formula, case, theory, remark, d_O-Zr [angstrom], O(surface)-Zr(adsorbate) bond distance [angstrom], r(H···A) as hydrogen-bond acceptor from O–H [angstrom]
hydroxylated monoclinic ZrO2(-111) surface (4.5 bridging OH/nm²), "surface O atom (bonded to Zr, and to Zr of the adsorbate; accepting an H bond from O; 0.3 Å above the adsorbate-free surface's top heavy atom) beside the adsorbed product of the step O-Zr(C5H5)(NMe2)2* + H2O → O-Zr(C5H5)(NMe2)(OH)* + HNMe2 (earlier: ZrCp(NMe2)3 binds at O-H and loses NMe2 as HNMe2), surface coverage 0.75 nm⁻²", r2SCAN+rVV10, the product may have lower forms, 2.05, 1.93, 2.00